Simulation summary

Within PBEsol ΔSCF on r2SCAN geometries, a Ta atom (bonded to 5 N at 2.16 to 2.30 Å, 1 O at 2.20 Å and 2 Ta at 2.71 to 2.80 Å; in the electrode's outer plane) in a stack of amorphous HfO2 capacitor with TaN(001) electrodes (remark: atoms' shifts narrowly missed their lab check; one small model of the interface) is found to have a ΔEB(Ta 4f) relative to TaF5 vapor (solid referred to the Fermi level, vapor to the vacuum level) of -11.42 eV, a Ta 4f chemical shift from the mean binding energy in the electrode interior of -0.09 eV, an initial-state component of the tantalum 4f chemical shift from the mean peak position inside the electrode of -0.07 eV and a Ta 4f BE shift due to final-state effects, relative to the mean BE inside the electrode of -0.02 eV.